Calculations on orthorhombic Sc₄Se₃S [Cmmm] with r²SCAN (remark: metallic, and in good metals electrons carry most of the heat) yield a κel at 300 K from the Wiedemann–Franz relation of 12.00 W m⁻¹ K⁻¹, a mean sound velocity (Debye average) of 3.42 km/s, a max. P-wave velocity VP over all directions of 6.61 km/s, a lowest elastic wave velocity along any direction of 2.42 km/s, a longitudinal acoustic impedance of the polycrystalline aggregate of 26.9 MRayl and a Cahill–Watson–Pohl κL,min at T = 300 K of 0.82 W m⁻¹ K⁻¹.

With r²SCAN, we obtain for Cu3Ag [P4/nmm] (remark: metallic, and in good metals electrons carry most of the heat) a κel at 300 K from the Wiedemann–Franz relation of 290.00 W m⁻¹ K⁻¹, a mean sound velocity (Debye average) of 2.19 km/s, a max. P-wave velocity VP over all directions of 4.87 km/s, a lowest elastic wave velocity along any direction of 1.20 km/s, a longitudinal acoustic impedance of the polycrystalline aggregate of 42.1 MRayl and a Cahill–Watson–Pohl κL,min at T = 300 K of 0.76 W m⁻¹ K⁻¹.

With r²SCAN+rVV10, we obtain for Zr3TiN4 [R-3m] (remark: metallic, and in good metals electrons carry most of the heat) an electronic part of the thermal conductivity (WF law, r2SCAN, 300 K) of 34.00 W m⁻¹ K⁻¹, a mean sound velocity (Debye average) of 5.43 km/s, a max. P-wave velocity VP over all directions of 9.09 km/s, a lowest elastic wave velocity along any direction of 4.42 km/s, a longitudinal acoustic impedance of the polycrystalline aggregate of 58.4 MRayl and a Cahill–Watson–Pohl κL,min at T = 300 K of 1.47 W m⁻¹ K⁻¹.

Calculations on A15 Mo3Si [Pm-3n] with r²SCAN (remark: metallic, and in good metals electrons carry most of the heat) yield a κel at 300 K from the Wiedemann–Franz relation of 56.00 W m⁻¹ K⁻¹, a mean sound velocity (Debye average) of 4.38 km/s, a max. P-wave velocity VP over all directions of 7.44 km/s, a lowest elastic wave velocity along any direction of 3.66 km/s, a longitudinal acoustic impedance of the polycrystalline aggregate of 63.8 MRayl and a Cahill–Watson–Pohl κL,min at T = 300 K of 1.15 W m⁻¹ K⁻¹.

Calculations on fcc thorium with r²SCAN (remark: metallic, and in good metals electrons carry most of the heat) yield a κel at 300 K from the Wiedemann–Franz relation of 58.00 W m⁻¹ K⁻¹, a mean sound velocity (Debye average) of 2.01 km/s, a max. P-wave velocity VP over all directions of 3.36 km/s, a lowest elastic wave velocity along any direction of 1.41 km/s, a longitudinal acoustic impedance of the polycrystalline aggregate of 36.5 MRayl and a Cahill–Watson–Pohl κL,min at T = 300 K of 0.36 W m⁻¹ K⁻¹.